First-principles data

surface reaction SiH$_{3}$OC(CH$_{3}$)(CHC(CH$_{3}$)(O))_ads → acac_ads + SiH$_{3}$_ads on Mo(321), acac: acetylacetonate by rev-vdW-DF2 (remark: it probably has a faster way to split) → transition-state O–Si bond length for the bond being broken 2.08 Å, magnitude of the TS imaginary frequency with the slab atoms held fixed 85 cm⁻¹, net adsorbate charge at the transition state from Bader analysis -1.71 e, ZPE difference between transition state and initial state -0.09 eV